Compound; Space group; System; Method; Remark; Result
monoclinic AlGeO2N(1 1 -2); Cc; -; DFT-r2SCAN; may be polar; surface energy γ 1.98 J/m^2
monoclinic Hg3WO4; C2/c; temperature: 600, bands: hse06, carriers: holes, doping: 19; strained cells' levels (r2SCAN, without spin-orbit coupling); -; DP constant for holes 3.2 eV
BeZnSn2As4; I-4; -; DFT-r2SCAN; -; "κph,a (300 K, r2SCAN BTE) 19.27 W/(m K); BTE-calculated b-direction phonon thermal conductivity κph at 300 K in r2SCAN 19.27 W/(m K); lattice thermal conductivity along [001] at 300 K obtained by solving the BTE with r2SCAN force constants 16.63 W/(m K); phonon mean free path at 50% cumulative lattice thermal conductivity at 300 K (BTE, r2SCAN) 211.3 nm; direction-averaged phonon thermal conductivity of the isotopically pure crystal at 300 K from the Boltzmann transport equation with r2SCAN 19.46 W/(m K); four-phonon scattering fraction for heat-carrying modes at 300 K from the Boltzmann transport equation with r2SCAN 10.1 %"
chalcopyrite ZnSnN2; I-42d; -; DFT-r2SCAN; -; "density ρ 6.53 g cm⁻³; energy relative to competing phases 8 meV per atom; atomization energy per atom 3.66 eV per atom"
V5Si3; I4/mcm; -; DFT-r2SCAN; -; Δω = ω(compressed) − ω0 of the highest Raman-active mode at 1% linear compression 20.5 1/cm
orthorhombic Zn3TeSe2; Imm2; bands: hse06, direction: fastest, kelvin: 300, field: 100, length: 50; ensemble Monte Carlo (on r2SCAN's valleys corrected by HSE06); -; "average electron transit velocity for the first 50 nm traveled in a 100 kV/cm field 3.51 10⁷ cm/s; Monte Carlo electron mobility along the field 970 cm²/Vs"
high-pressure orthorhombic tungsten dioxide; -; temperature: 300; DFT-HSE06; -; "HSE06 BTE lattice thermal conductivity κL in the best-conducting direction at 300 K 33.18 W/(m K); Tr(κL)/3 of the isotope-pure crystal at 300 K from the phonon Boltzmann equation with HSE06 29.96 W/(m K); Γ_4ph/Γ_total of heat-carrying modes (300 K, BTE, HSE06) 1.4 %; phonon mean free path at 50% cumulative lattice thermal conductivity at 300 K (BTE, HSE06) 161.4 nm; a-axis lattice thermal conductivity at 300 K (BTE, HSE06) 33.18 W/(m K); lattice thermal conductivity along the b axis at 300 K from the Boltzmann transport equation with HSE06 32.01 W/(m K)"
tetragonal PtAu4; I4/m; -; DFT-r2SCAN; -; "√⟨v_F²⟩ 10.55 10⁵ m/s; ωp (E ∥ a) 7.29 eV; b-axis plasma energy ħω_p 7.29 eV; c-axis plasma frequency 7.07 eV"
trigonal AgCu5O3(0001); P-3m1; -; DFT-r2SCAN; -; ionization potential (IP) 4.76 eV
hexagonal Hf2Zr3Ga3; P6_3/mcm; -; anisotropic Eliashberg theory in r2SCAN; -; superconducting transition temperature from anisotropic Eliashberg theory with the r2SCAN functional 4.1 K
monoclinic Na8Pd4TeS7; Pm; -; rev-vdW-DF2; -; formation energy from the elements -0.85 eV per atom
BaPb4O5; P4/n; -; HSEsol, of the electrons alone, at long wavelengths; -; "refr. index 2.221; linear birefringence 0.096"
Co3Ti15N11; P4/mmm; -; DFT-r2SCAN; the magnetic order is undecided; magnetic moment 0.11 μB/atom
La2C3; I-43d; -; DFT-r2SCAN; -; "intermediate principal plasma energy normalized to the largest 1; solar absorptivity of a planar surface 47 %; light transmittance τv of a layer of thickness 10 nm under daylight illumination 52 %; quasi-static Q_LSPR (−ε1/ε2) at 633 nm 0.43; reflectivity at 633 nm 45 %; polarization contrast in reflectance at 633 nm 0 points"
orthorhombic KTi2SbO6; Pma2; -; DFT-HSE06; -; calculated minimum direct band gap 4.27 eV
monoclinic RhSiTe; P2_1/c; -; HSEsol; without LO-TO splitting; highest-frequency Γ mode without LO–TO splitting 455 1/cm